With ωB97X-D3(BJ), we obtain for the gas-phase ligand exchange Pt(acac)2 + AlI3 → Pt(acac)I + Al(acac)I2 (acac: acetylacetonate) a reacting Pt-O bond length in reactant 1 of 1.99 Å, a first-reactant Mayer bond order for the Pt–O bond that undergoes reaction of 1.21, a Hirshfeld atomic charge on platinum in reactant 1 of 0.34 e, a length of the reacting Al–I bond in the second reactant of 2.43 Å, a Mayer bond index for the Al-I bond that reacts in the second reactant of 1.29 and a Hirshfeld partial charge on the Al atom of the second reactant of 0.35 e.